Computed values

methylated amorphous SiO2 (a model of SiOCH), with 2.8 Si-CH3 and 1.4 OH per nm², pyrrole adsorbed, 1.45 nm² cell / transition-state theory on rev-vdW-DF2//r2SCAN+rVV10 (remark: not checked against measurements; one patch of a glass that a learned potential made; the slab may have a lower form) / Arrhenius activation energy of molecular desorption (250 °C): 0.52 eV / log10 of the rate constant of molecular desorption in s⁻¹ (150 °C): 9.9 / log10 of the rate constant of molecular desorption in s⁻¹ (250 °C): 11.1 / log10 of the rate constant of molecular desorption in s⁻¹ (350 °C): 11.9 / log10 of the rate constant of molecular desorption in s⁻¹ (450 °C): 12.5